{"formula": "LuYAl2O6", "sg": "Pmc21", "case": "temperature: 300, grain: 20, mass of: Y, mass: 175.0", "xc": "Boltzmann equation in r2SCAN, with Y's mass set to 175", "mean lattice thermal conductivity at 300 K by the Boltzmann equation in r2SCAN, with one element's mass changed [W/(m K)]": 10.99, "lattice thermal conductivity in its best direction at 300 K by the Boltzmann equation in r2SCAN, with one element's mass changed [W/(m K)]": 11.98, "lattice thermal conductivity in its worst direction at 300 K by the Boltzmann equation in r2SCAN, with one element's mass changed [W/(m K)]": 9.73, "ratio of the best direction's lattice thermal conductivity to the worst's at 300 K by the Boltzmann equation in r2SCAN, with one element's mass changed": 1.23, "mean lattice thermal conductivity with one isotope of each element at 300 K by the Boltzmann equation in r2SCAN, with one element's mass changed [W/(m K)]": 11.02, "mean width of the phonons, as a share of their frequency, at 300 K by the Boltzmann equation in r2SCAN, with one element's mass changed [%]": 1.5}
{"formula": "Ca3UO6", "sg": "P21/c", "case": "temperature: 300, mass of: Ca, mass: 169.0", "xc": "Boltzmann equation in r2SCAN, with Ca's mass set to 169", "mean lattice thermal conductivity at 300 K by the Boltzmann equation in r2SCAN, with one element's mass changed [W/(m K)]": 1.24, "lattice thermal conductivity in its best direction at 300 K by the Boltzmann equation in r2SCAN, with one element's mass changed [W/(m K)]": 1.32, "lattice thermal conductivity in its worst direction at 300 K by the Boltzmann equation in r2SCAN, with one element's mass changed [W/(m K)]": 1.15, "ratio of the best direction's lattice thermal conductivity to the worst's at 300 K by the Boltzmann equation in r2SCAN, with one element's mass changed": 1.15, "mean lattice thermal conductivity with one isotope of each element at 300 K by the Boltzmann equation in r2SCAN, with one element's mass changed [W/(m K)]": 1.24, "mean width of the phonons, as a share of their frequency, at 300 K by the Boltzmann equation in r2SCAN, with one element's mass changed [%]": 7.2}
{"formula": "Ra₂DyBiO₆", "sg": "No. 225", "case": "temperature: 300, mass of: Ra, mass: 137.0", "xc": "Boltzmann equation in r2SCAN, with Ra's mass set to 137", "mean lattice thermal conductivity at 300 K by the Boltzmann equation in r2SCAN, with one element's mass changed [W/(m K)]": 4.56, "lattice thermal conductivity in its best direction at 300 K by the Boltzmann equation in r2SCAN, with one element's mass changed [W/(m K)]": 4.56, "lattice thermal conductivity in its worst direction at 300 K by the Boltzmann equation in r2SCAN, with one element's mass changed [W/(m K)]": 4.56, "ratio of the best direction's lattice thermal conductivity to the worst's at 300 K by the Boltzmann equation in r2SCAN, with one element's mass changed": 1.00, "mean lattice thermal conductivity with one isotope of each element at 300 K by the Boltzmann equation in r2SCAN, with one element's mass changed [W/(m K)]": 4.57, "mean width of the phonons, as a share of their frequency, at 300 K by the Boltzmann equation in r2SCAN, with one element's mass changed [%]": 2.4}
{"formula": "Sm₂VO₄(PO₄)", "sg": "No. 12", "case": "temperature: 300, mass of: V, mass: 181.0", "xc": "Boltzmann equation in r2SCAN, with V's mass set to 181", "mean lattice thermal conductivity at 300 K by the Boltzmann equation in r2SCAN, with one element's mass changed [W/(m K)]": 6.70, "lattice thermal conductivity in its best direction at 300 K by the Boltzmann equation in r2SCAN, with one element's mass changed [W/(m K)]": 8.30, "lattice thermal conductivity in its worst direction at 300 K by the Boltzmann equation in r2SCAN, with one element's mass changed [W/(m K)]": 5.52, "ratio of the best direction's lattice thermal conductivity to the worst's at 300 K by the Boltzmann equation in r2SCAN, with one element's mass changed": 1.50, "mean lattice thermal conductivity with one isotope of each element at 300 K by the Boltzmann equation in r2SCAN, with one element's mass changed [W/(m K)]": 6.75, "mean width of the phonons, as a share of their frequency, at 300 K by the Boltzmann equation in r2SCAN, with one element's mass changed [%]": 1.5}
{"formula": "KBeB₃N₄", "sg": "No. 187", "case": "temperature: 300, mass of: K, mass: 133.0", "xc": "Boltzmann equation in r2SCAN, with K's mass set to 133", "mean lattice thermal conductivity at 300 K by the Boltzmann equation in r2SCAN, with one element's mass changed [W/(m K)]": 21.86, "lattice thermal conductivity in its best direction at 300 K by the Boltzmann equation in r2SCAN, with one element's mass changed [W/(m K)]": 31.58, "lattice thermal conductivity in its worst direction at 300 K by the Boltzmann equation in r2SCAN, with one element's mass changed [W/(m K)]": 2.42, "ratio of the best direction's lattice thermal conductivity to the worst's at 300 K by the Boltzmann equation in r2SCAN, with one element's mass changed": 13.07, "mean lattice thermal conductivity with one isotope of each element at 300 K by the Boltzmann equation in r2SCAN, with one element's mass changed [W/(m K)]": 23.92, "mean width of the phonons, as a share of their frequency, at 300 K by the Boltzmann equation in r2SCAN, with one element's mass changed [%]": 4.8}
{"formula": "LaAcAl₂O₆", "sg": "No. 225", "case": "temperature: 300, grain: 20, mass of: Ac, mass: 139.0", "xc": "Boltzmann equation in r2SCAN, with Ac's mass set to 139", "mean lattice thermal conductivity at 300 K by the Boltzmann equation in r2SCAN, with one element's mass changed [W/(m K)]": 9.01, "lattice thermal conductivity in its best direction at 300 K by the Boltzmann equation in r2SCAN, with one element's mass changed [W/(m K)]": 9.01, "lattice thermal conductivity in its worst direction at 300 K by the Boltzmann equation in r2SCAN, with one element's mass changed [W/(m K)]": 9.01, "ratio of the best direction's lattice thermal conductivity to the worst's at 300 K by the Boltzmann equation in r2SCAN, with one element's mass changed": 1.00, "mean lattice thermal conductivity with one isotope of each element at 300 K by the Boltzmann equation in r2SCAN, with one element's mass changed [W/(m K)]": 9.06, "mean width of the phonons, as a share of their frequency, at 300 K by the Boltzmann equation in r2SCAN, with one element's mass changed [%]": 2.2}
{"formula": "YAgO₂", "sg": "No. 166", "case": "temperature: 300, grain: 20, mass of: Ag, mass: 63.5", "xc": "Boltzmann equation in r2SCAN, with Ag's mass set to 63.5", "mean lattice thermal conductivity at 300 K by the Boltzmann equation in r2SCAN, with one element's mass changed [W/(m K)]": 15.60, "lattice thermal conductivity in its best direction at 300 K by the Boltzmann equation in r2SCAN, with one element's mass changed [W/(m K)]": 18.43, "lattice thermal conductivity in its worst direction at 300 K by the Boltzmann equation in r2SCAN, with one element's mass changed [W/(m K)]": 14.19, "ratio of the best direction's lattice thermal conductivity to the worst's at 300 K by the Boltzmann equation in r2SCAN, with one element's mass changed": 1.30, "mean lattice thermal conductivity with one isotope of each element at 300 K by the Boltzmann equation in r2SCAN, with one element's mass changed [W/(m K)]": 15.67, "mean width of the phonons, as a share of their frequency, at 300 K by the Boltzmann equation in r2SCAN, with one element's mass changed [%]": 2.2}
{"formula": "CaTh(PO₄)₂", "sg": "No. 7", "case": "temperature: 300, mass of: Ca, mass: 173.0", "xc": "Boltzmann equation in r2SCAN, with Ca's mass set to 173", "mean lattice thermal conductivity at 300 K by the Boltzmann equation in r2SCAN, with one element's mass changed [W/(m K)]": 2.10, "lattice thermal conductivity in its best direction at 300 K by the Boltzmann equation in r2SCAN, with one element's mass changed [W/(m K)]": 2.52, "lattice thermal conductivity in its worst direction at 300 K by the Boltzmann equation in r2SCAN, with one element's mass changed [W/(m K)]": 1.72, "ratio of the best direction's lattice thermal conductivity to the worst's at 300 K by the Boltzmann equation in r2SCAN, with one element's mass changed": 1.47, "mean lattice thermal conductivity with one isotope of each element at 300 K by the Boltzmann equation in r2SCAN, with one element's mass changed [W/(m K)]": 2.11, "mean width of the phonons, as a share of their frequency, at 300 K by the Boltzmann equation in r2SCAN, with one element's mass changed [%]": 2.3}
{"formula": "Ra2WO5", "sg": "Pna21", "case": "temperature: 300, mass of: W, mass: 96.0", "xc": "Boltzmann equation in r2SCAN, with W's mass set to 96", "mean lattice thermal conductivity at 300 K by the Boltzmann equation in r2SCAN, with one element's mass changed [W/(m K)]": 1.38, "lattice thermal conductivity in its best direction at 300 K by the Boltzmann equation in r2SCAN, with one element's mass changed [W/(m K)]": 2.02, "lattice thermal conductivity in its worst direction at 300 K by the Boltzmann equation in r2SCAN, with one element's mass changed [W/(m K)]": 0.97, "ratio of the best direction's lattice thermal conductivity to the worst's at 300 K by the Boltzmann equation in r2SCAN, with one element's mass changed": 2.07, "mean lattice thermal conductivity with one isotope of each element at 300 K by the Boltzmann equation in r2SCAN, with one element's mass changed [W/(m K)]": 1.39, "mean width of the phonons, as a share of their frequency, at 300 K by the Boltzmann equation in r2SCAN, with one element's mass changed [%]": 3.6}
{"formula": "HfZrN2Se", "sg": "P-6m2", "case": "temperature: 300, mass of: Hf, mass: 91.2", "xc": "Boltzmann equation in r2SCAN, with Hf's mass set to 91.2", "mean lattice thermal conductivity at 300 K by the Boltzmann equation in r2SCAN, with one element's mass changed [W/(m K)]": 17.39, "lattice thermal conductivity in its best direction at 300 K by the Boltzmann equation in r2SCAN, with one element's mass changed [W/(m K)]": 20.93, "lattice thermal conductivity in its worst direction at 300 K by the Boltzmann equation in r2SCAN, with one element's mass changed [W/(m K)]": 10.32, "ratio of the best direction's lattice thermal conductivity to the worst's at 300 K by the Boltzmann equation in r2SCAN, with one element's mass changed": 2.03, "mean lattice thermal conductivity with one isotope of each element at 300 K by the Boltzmann equation in r2SCAN, with one element's mass changed [W/(m K)]": 18.91, "mean width of the phonons, as a share of their frequency, at 300 K by the Boltzmann equation in r2SCAN, with one element's mass changed [%]": 0.8}
{"formula": "Li₂SeO₄", "sg": "No. 148", "case": "temperature: 300, mass of: Se, mass: 21.0", "xc": "Boltzmann equation in r2SCAN, with Se's mass set to 21", "mean lattice thermal conductivity at 300 K by the Boltzmann equation in r2SCAN, with one element's mass changed [W/(m K)]": 4.12, "lattice thermal conductivity in its best direction at 300 K by the Boltzmann equation in r2SCAN, with one element's mass changed [W/(m K)]": 5.51, "lattice thermal conductivity in its worst direction at 300 K by the Boltzmann equation in r2SCAN, with one element's mass changed [W/(m K)]": 3.42, "ratio of the best direction's lattice thermal conductivity to the worst's at 300 K by the Boltzmann equation in r2SCAN, with one element's mass changed": 1.61, "mean lattice thermal conductivity with one isotope of each element at 300 K by the Boltzmann equation in r2SCAN, with one element's mass changed [W/(m K)]": 4.14, "mean width of the phonons, as a share of their frequency, at 300 K by the Boltzmann equation in r2SCAN, with one element's mass changed [%]": 2.0}